First-principles data

Compound, Space group, System, Functional, Remark, Ionization energy [eV]
Ba4Ta2O9, P63/m, "(0001) surface, ending in half a plane of Ba over 3 O, from the bulk band edges", r2SCAN, -, 3.6
magnesium indium oxide MgIn2O4, #91, "(001) surface plane, top layer half a plane of In, then O, MgInO3, In, MgInO3, O, In and MgInO4, from the bulk band edges", r2SCAN, -, 6.4
calcium tin oxide Ca2Sn3O8, #12, "(001) surface plane, top layer Ca, then 2 O, from the bulk band edges", HSE06, -, 6.7
mercury beryllium telluride HgBeTe2, #122, "(101) surface plane, top layer half a plane of Te, then Hg, from the bulk band edges", HSE06, -, 5.8
stannite Ag2CdSnSe4, -, "(102) surface plane, top layer Ag2CdSnSe4, then Ag2CdSnSe4, from the bulk band edges", r2SCAN+rVV10, -, 5.6
CdC6O4Cl2·3H2O, C2/c, "(011) surface, ending in O (out of OH) over H (out of OH) and Cl, from the bulk band edges", r2SCAN+rVV10, -, 6.6
Ba5Nb2O9(O2), C2/c, "(001) surface, ending in half a plane of O over Ba, from the bulk band edges", r2SCAN, -, 3.1
beta-MoSi2, #180, "(10-11) surface plane, top layer Si, then MoSi, from the bulk band edges", r2SCAN, -, 4.4
gadolinium yttrium oxide GdY15O24, #5, "(110) surface plane, top layer YO3, then 2 Y, from the bulk band edges", r2SCAN, -, 5.0
copper magnesium tin telluride Cu2MgSnTe4, #121, "(101) surface plane, top layer half a plane of Mg, then Te, from the bulk band edges", HSE06, -, 5.6
calcium nickel manganese oxide Ca3NiMnO6, #167, "(10-11) surface plane, top layer O, then CaNi, from the bulk band edges", HSE06, -, 5.7
barium calcium vanadium oxide BaCaV2O7, #62, "(100) surface plane, top layer O, then Ba, from the bulk band edges", r2SCAN, -, 6.8
barite-type BaSeO4, -, "(100) surface plane, top layer O, then Ba, from the bulk band edges", HSE06, -, 7.1
scandium vanadium oxide Sc2V3O8, #2, "(001) surface plane, top layer Sc, then 2 O, from the bulk band edges", r2SCAN+U, -, 2.2
SrRhTeO6, #149, "(10-10) surface plane, top layer half a plane of SrO2, then Te, from the bulk band edges", r2SCAN, -, 4.9
gallium vanadium oxide GaVO4, #82, "(112) surface plane, top layer O, then GaV, from the bulk band edges", HSE06, -, 9.9
Al4SiC4, #186, "(10-10) surface plane, top layer Al3C2, then Al2Si2C4, from the bulk band edges", HSE06, -, 4.9
GeSiO4, #82, "(112) surface plane, top layer O, then GeSi, from the bulk band edges", r2SCAN, -, 8.9
Zr3(AsO4)4(O2)2, P-1, "(1-11) surface, ending in O over 2 O (out of 3 O), O (out of 3 O) and As, from the bulk band edges", HSE06, -, 9.3
Zn2SnSiAs4, #82, "(110) surface plane, top layer ZnSnAs2, then As, from the bulk band edges", r2SCAN, -, 5.1
12R-K2LiAlF6, -, "(0001) surface plane, top layer half a plane of Li, then KF3, from the bulk band edges", r2SCAN, -, 6.6
FeGa3 intermetallic, #136, "(100) surface plane, top layer 2 Ga, then FeGa2, from the bulk band edges", r2SCAN, -, 4.6
perovskite NaNiF3, -, "(010) surface plane, top layer NaF, then F, from the bulk band edges", r2SCAN+U, -, 6.6
Li2MoO4, R-3, "(11-20) surface, ending in O over 2 O, from the bulk band edges", HSE06, -, 9.4
strontium niobium oxide Sr6NbO8, #225, "(111) surface plane, top layer half a plane of Sr, then O, from the bulk band edges", r2SCAN, -, 2.5
AgScP2Se6, P-31c, "(0001) surface, ending in 3 Se over P, from the bulk band edges", HSE06, -, 6.2
lead zirconium titanium oxide Pb4Zr3TiO12, #107, "(100) surface plane, top layer Pb4O4, then Zr3TiO8, from the bulk band edges", r2SCAN, -, 5.3
strontium calcium manganese oxide SrCaMn2O6, #26, "(010) surface plane, top layer 2 O, then O, from the bulk band edges", HSE06, -, 7.3
SrGaGeH, #156, "(01-11) surface plane, top layer H, then Ge, from the bulk band edges", HSE06, -, 4.2
LaBN2, #2, "(001) surface plane, top layer LaN, then N, from the bulk band edges", HSE06, -, 3.4
NaPr2OsO6, P21/c, "(010) surface, ending in O over O and Pr, from the bulk band edges", HSE06, 4f levels left out, 5.9
Sr2SiS4, #11, "(10-1) surface plane, top layer Sr, then S, from the bulk band edges", r2SCAN, -, 4.7